HfSi4CGe4 (space group R3m) by GGA-PBEsol → E_f 0.3 eV atom⁻¹
MoW2VS8 (space group P-6m2) by SevenNet-0 (machine-learned potential) (remark: doubtful: it includes the strain energy of another functional's geometry) → E_f -0.9 eV atom⁻¹
Ir3Fe3AsP2 (space group Pm) by MACE-MPA-0 (machine-learned potential) → E_f -0.2 eV atom⁻¹
SnO2 (space group P6422) by MACE-MPA-0 (machine-learned potential) → E_f -1.4 eV atom⁻¹; vs measured: SnO2 (P42/mnm): formation enthalpy -138.7 kcal/mol, or -2.005 eV/atom (298 K, CO/CO2 equilibrium)
CoPtGeSi (space group P21) by PET-OMat-S (machine-learned potential) → E_f -0.3 eV atom⁻¹
PdTi3Ge2Si2 (space group Pm) by SevenNet-0 (machine-learned potential) (remark: doubtful: it relaxed to a cell whose proportions differ from the given one's by over 8%) → E_f -0.5 eV atom⁻¹
Sr3TiO5 (space group I4/mcm) by MACE-MPA-0 (machine-learned potential) → E_f -3.1 eV atom⁻¹
CdI2-type MgBr2 (space group P-3m1) by PBE+D3(BJ) → E_f -1.7 eV atom⁻¹; vs measured: formation enthalpy -123.9 kcal/mol, or -1.791 eV/atom (298 K)
TiCoLa2O6 (space group Fm-3m) by r²SCAN (remark: doubtful: it includes the strain energy of another functional's geometry) → E_f -3.1 eV atom⁻¹
AgCoB2 (space group Amm2) by DFT-LDA (remark: doubtful: it includes the strain energy of another functional's geometry) → E_f 0.3 eV atom⁻¹
W3ZrN4 (space group C2/m) by DFT-LDA (remark: doubtful: it includes the strain energy of another functional's geometry) → E_f -0.7 eV atom⁻¹
CrFePt2Ni4 (space group Pmmm) by DFT-LDA → E_f -0.1 eV atom⁻¹
AlInSe3 (space group R32) by GGA-PBE → E_f -0.6 eV atom⁻¹
ordered Hf0.5Zr0.5GeO4 (space group P2) by TPSS (remark: doubtful: it includes the strain energy of another functional's geometry) → E_f -2.5 eV atom⁻¹
Al2InBN4 (space group P3m1) by PET-OMat-S (machine-learned potential) → E_f -0.7 eV atom⁻¹
In2Sn3O6 (space group I4/mmm) by GGA-PBE (remark: doubtful: it includes the strain energy of another functional's geometry) → E_f -1.0 eV atom⁻¹
CuO (space group Fm-3m) by SevenNet-l3i5 (machine-learned potential) → E_f -0.4 eV atom⁻¹; vs measured: CuO (monoclinic, C2/c): formation enthalpy -157.3 kJ/mol
Al2InBAs4 (space group P3m1) by PET-OMat-S (machine-learned potential) → E_f -0.1 eV atom⁻¹
LuLaSi2O7 (space group C2) by revTPSS (remark: doubtful: it includes the strain energy of another functional's geometry) → E_f -3.2 eV atom⁻¹
Al5Ga2As5Sb2 (space group R3m) by DFT-LDA → E_f -0.4 eV atom⁻¹
K5AuCSe (space group R3m) by PBE+D3(BJ) (remark: doubtful: it includes the strain energy of another functional's geometry) → E_f 0.0 eV atom⁻¹
Sn3HfO8 (space group Pmmm) by r²SCAN (remark: doubtful: it includes the strain energy of another functional's geometry) → E_f -2.2 eV atom⁻¹
VBiTe4 (space group P-6m2) by PBE+D3(BJ) → E_f -0.1 eV atom⁻¹
Cd2Pt2MnCr (space group Pm) by optB88-vdW (remark: doubtful: it includes the strain energy of another functional's geometry) → E_f 0.1 eV atom⁻¹